DFT results

Calculations on Hf2Pb in I4/mcm, #140 with WC yield a density of electronic states g(E) within roughly 0.4 eV on either side of the Fermi level of 0.483 states/eV per atom. Calculations on Ni9GaGe2 in P-3m1, #164 with HISS yield a density of electronic states g(E) within roughly 0.4 eV on either side of the Fermi level of 0.144 states/eV per atom, a degree of spin polarisation around EF of 80.93 % and a largest on-site spin moment of 0.665 μ_B. Calculations on beta-Nb2N in P-31m, #162 with optB88-vdW yield a density of electronic states g(E) within roughly 0.4 eV on either side of the Fermi level of 0.452 states/eV per atom. With DFT-r2SCAN, we obtain for CoIrPt4 in C2/m, #12 a density of electronic states g(E) within roughly 0.4 eV on either side of the Fermi level of 0.971 states/eV per atom, a degree of spin polarisation around EF of -7.09 %, a largest on-site spin moment of 2.280 μ_B and a mixing energy relative to IrPt2 and CoPt2 in the Immm structure of -30.06 meV/atom. Calculations on LaY2Cd3 in P-3m1, #164 with SCAN yield a density of electronic states g(E) within roughly 0.4 eV on either side of the Fermi level of 0.838 states/eV per atom. Calculations on Au2SbSe in Cm, #8 with DFT-HSE06 yield a density of electronic states g(E) within roughly 0.4 eV on either side of the Fermi level of 0.323 states/eV per atom. Calculations on Mn3FeRu2Ni3Ga3 in Imm2 with SCAN+rVV10 yield a density of electronic states g(E) within roughly 0.4 eV on either side of the Fermi level of 0.508 states/eV per atom, a degree of spin polarisation around EF of 64.98 % and a largest on-site spin moment of 3.408 μ_B. Calculations on HfZr2Cu in P4/mmm, #123 with DFT-PBEsol yield a density of electronic states g(E) within roughly 0.4 eV on either side of the Fermi level of 0.876 states/eV per atom. Calculations on Pb3Ge11 in R3m, #160 with DFT-PBEsol yield a density of electronic states g(E) within roughly 0.4 eV on either side of the Fermi level of 0.152 states/eV per atom, an arithmetic mean of the Voigt and Reuss shear moduli of 28.14 GPa, a Hill Young's modulus EH of 71.69 GPa, an elastic stiffness coefficient c11 of 92.63 GPa, an elastic stiffness coefficient c12 of 32.55 GPa and an elastic stiffness coefficient c13 of 31.01 GPa. With DFT-r2SCAN, we obtain for ordered TiAsTe0.5Se0.5 in Imm2, #44 a density of electronic states g(E) within roughly 0.4 eV on either side of the Fermi level of 0.193 states/eV per atom, a frequency of the highest optical mode at Γ in the computed cell of 301.8 cm⁻¹ and a mixing energy relative to TiAsTe and TiAsSe in the Immm structure of 21.91 meV/atom. Calculations on CaRh3SnGe in P-6m2, #187 with DFT-r2SCAN (remark: doubtful) yield a density of electronic states g(E) within roughly 0.4 eV on either side of the Fermi level of 0.445 states/eV per atom. Calculations on Cu2ZnSnS2TeSe in Cm with rev-vdW-DF2 yield a density of electronic states g(E) within roughly 0.4 eV on either side of the Fermi level of 0.143 states/eV per atom. Calculations on Sc3HfNb2P6 in C2/m, #12 with DFT-HSE06 yield a density of electronic states g(E) within roughly 0.4 eV on either side of the Fermi level of 0.284 states/eV per atom. With optPBE-vdW, we obtain for Nb6PdAu in Pm-3, #200 a density of electronic states g(E) within roughly 0.4 eV on either side of the Fermi level of 1.163 states/eV per atom and a mixing energy relative to Nb3Au and Nb3Pd in the Pm-3n structure of 1.031 meV/atom. Calculations on Ca2Cd2SiGe in Imma with WC (remark: doubtful) yield a density of electronic states g(E) within roughly 0.4 eV on either side of the Fermi level of 0.255 states/eV per atom. Calculations on A15 V3Au with HSEsol yield a density of electronic states g(E) within roughly 0.4 eV on either side of the Fermi level of 0.782 states/eV per atom. Calculations on CrFe5Ir2N2 in I4/mmm, #139 with DFT (LDA) (remark: doubtful) yield a density of electronic states g(E) within roughly 0.4 eV on either side of the Fermi level of 1.020 states/eV per atom, a degree of spin polarisation around EF of -28.86 % and a largest on-site spin moment of 2.287 μ_B. With SCAN, we obtain for L10 IrMn in P4/mmm (+1.5% uniaxial strain along [001]) a density of electronic states g(E) within roughly 0.4 eV on either side of the Fermi level of 1.121 states/eV per atom and a largest on-site spin moment of 3.302 μ_B. With DFT (LDA), we obtain for Hf6SeS5 in P-62m, #189 a density of electronic states g(E) within roughly 0.4 eV on either side of the Fermi level of 0.329 states/eV per atom. With DFT-PBEsol, we obtain for Ti3SiN2 in P6_3/mmc, #194 a density of electronic states g(E) within roughly 0.4 eV on either side of the Fermi level of 0.386 states/eV per atom, an arithmetic mean of the Voigt and Reuss shear moduli of 140.0 GPa, a Hill Young's modulus EH of 346.9 GPa, an elastic stiffness coefficient c11 of 371.8 GPa, an elastic stiffness coefficient c12 of 125.8 GPa and an elastic stiffness coefficient c13 of 150.5 GPa. With DFT (LDA), we obtain for ZrTa2Rh9 in P-3m1, #164 (-2% uniaxial strain parallel to [11-20]) a density of electronic states g(E) within roughly 0.4 eV on either side of the Fermi level of 0.705 states/eV per atom. With r²SCAN+rVV10+SOC, we obtain for ordered MgAl2.5In0.5 in C222, #21 a density of electronic states g(E) within roughly 0.4 eV on either side of the Fermi level of 0.360 states/eV per atom and a mixing energy relative to MgIn3 and MgAl3 in the I4/mmm structure of 41.50 meV/atom. With DFT-PBEsol, we obtain for ThCr2Si2-type GdIr2Si2 ((001) in-plane biaxial strain of +1%) a density of electronic states g(E) within roughly 0.4 eV on either side of the Fermi level of 0.371 states/eV per atom, a frequency of the highest optical mode at Γ in the computed cell of 485.2 cm⁻¹, a largest on-site spin moment of 7.016 μ_B, a total energy per atom referenced to zero strain of 3.997 meV/atom and a mean biaxial stress (tension positive) of 3.877 GPa. Calculations on Ru3PtCu2Al6 in I4mm, #107 with HISS yield a density of electronic states g(E) within roughly 0.4 eV on either side of the Fermi level of 0.195 states/eV per atom.